Simulation summary

Q: What does r2SCAN give for a neutral vacancy on the O sublattice in ordered inverse spinel Zn2SnO4 (P4122) (O-rich)?
A: The formation energy E_f is 4.21 eV.

Task: estimate the r2SCAN+rVV10 result for Cd4AuAl(BF4)4F12 (P-1).
Answer: ΔHf -2.66 eV/atom

Q: What does HSE06 give for 6H-SrMnO3?
A: The ΔHf is -2.30 eV/atom.

Task: estimate the r2SCAN result for the (001) surface of RaIrGa4 (Pmma).
Answer: workfunction 2.05 eV

Task: estimate the r2SCAN+rVV10 result for Sr2PtO3 (Imm2).
Answer: ΔHf -2.32 eV/atom

Q: What does r2SCAN with the RPA's correction give for a neutral N vacancy in In4AlN5 (P21)?
A: The N vacancy formation energy with RPA correction is 1.11 eV.

Task: estimate the r2SCAN result for a (100)-oriented Na2AgSb surface (Cmcm).
Answer: VBM depth below vacuum 2.89 eV

Q: What does r2SCAN give for Zr5Hg4C2N2 (R-3m)?
A: The V/N is 16.5 Å³/atom.